DFT results

| compound | case | method | remark | result |
|---|---|---|---|---|
| polar orthorhombic (Pca21) ZrO2 with Sr on 6.25% of the cation sites and compensating vacancies on 3.12% of the O sites | (001) film at +2% biaxial strain, one quasi-random Zr30Sr2O62 cell, uniform polarization reversal with oxygen crossing the cation planes, through Pbcm | HSE06 on r2SCAN+rVV10 geometries | - | calculated VBM–CBM gap (at the transition state) 4.75 eV |
| Ho-doped polar orthorhombic Hf0.5Zr0.5O2 (Pca2₁) with Ho on 12.5% of cation sites and charge-compensating vacancies on 3.12% of O sites | zero external stress, single Hf14Zr14Ho4O62 SQS cell, lowest-lying free (unconstrained) switching path found, 32-f.u. cell | HSE06 on r2SCAN+rVV10 geometries | 4f levels left out | calculated VBM–CBM gap (at the transition state) 4.97 eV |
| polar orthorhombic Hf0.5Zr0.5O2 (space group Pca2_1) with 6.25% of the cations replaced by Sc and 3.12% of the anions replaced by Cl | all stresses relaxed to zero, one SQS model Hf15Zr15Sc2O62Cl2, homogeneous (not domain-wall) switching with polar and spacer layers swapped | HSE06 on r2SCAN+rVV10 geometries | - | calculated VBM–CBM gap (at the transition state) 5.95 eV |
| orthorhombic antipolar HfO2 (space group No. 61, Pbca) containing yttrium on 6.25% of its cation sites and charge-balancing oxygen vacancies on 1.56% of its O sites | epitaxially strained to the (001) plane of the polar phase at -1% biaxial strain, in its own lowest-energy orientation, single Hf30Y2O63 SQS | DFT (LDA) | not checked against measurements | calculated VBM–CBM gap (counting any defect levels) 3.89 eV |
| B1-MgO/B1-BeO (001) superlattice | 2 and 1 cation planes in turn, stress-free, space group Cm | DD-PBE0 on r2SCAN+rVV10 geometries | not checked against measurements; the rock-salt cell is probably only metastable; functionals give different forms of the rock-salt cell | calculated VBM–CBM gap 7.61 eV |
| non-polar orthorhombic HfO2 (space group Pbcn) doped with 6.25 cat.% La and charge-balanced by oxygen vacancies on 1.56% of oxygen sites | epitaxially strained to the (001) plane of the polar phase at -1% biaxial strain, in its own lowest-energy orientation, single Hf30La2O63 SQS | HSE06 on r2SCAN+rVV10 geometries | not checked against measurements | calculated VBM–CBM gap (counting any defect levels) 4.96 eV |
| monoclinic Hf0.5Zr0.5O2, space group P21/c, with Sn substituted on 6.25% of the cation sublattice | epitaxially strained to the (111) plane of the polar phase at +2% biaxial strain, in its own lowest-energy orientation, single Hf15Zr15Sn2O64 SQS | HSE06 on r2SCAN+rVV10 geometries | not checked against measurements | calculated VBM–CBM gap (counting any defect levels) 5.48 eV |
| (Ge, Ce):ZrO2, antipolar orthorhombic Pbca, Ge/(all cations) = 3.12%, Ce/(all cations) = 3.12% | no applied stress, one SQS realization with cell contents Zr30GeCeO64 | DFT-r2SCAN | not checked against measurements | calculated VBM–CBM gap (counting any defect levels) 2.38 eV |
| monoclinic (P21/c) Hf0.5Zr0.5O2 with Mg on 3.12% of the cation sites, compensating vacancies on 1.56% of the O sites and uncompensated vacancies on 1.56% of the O sites | stress-free, one quasi-random Zr16Hf15MgO62 cell | DFT-HSE06 | not checked against measurements | calculated VBM–CBM gap (counting any defect levels) 2.67 eV |
| polar orthorhombic (Pca21) HfO2 with Si on 3.12% of the cation sites and Ti on 3.12% of the cation sites | stress-free, one quasi-random Hf30SiTiO64 cell, uniform polarization reversal with the polar and spacer layers swapping roles | HSE06 on r2SCAN+rVV10 geometries | - | calculated VBM–CBM gap (at the transition state) 5.08 eV |
| Sc-doped polar orthorhombic HfO2 (Pca2₁) with Sc on 12.5% of cation sites and charge-compensating vacancies on 3.12% of O sites | (001) thin film under 0% biaxial strain, one quasirandom Hf28Sc4O62 supercell | DFT (LDA) | not checked against measurements | calculated VBM–CBM gap (counting any defect levels) 3.82 eV |
| wz-GaN:Be,Hf with 4.17% Be and 4.17% Hf as percentages of all cation sites | no applied stress, one SQS realization with cell contents Ga44Be2Hf2N48 | DFT-PBEsol | the same calculation in HSE06 missed its lab check | calculated VBM–CBM gap (counting any defect levels) 1.96 eV |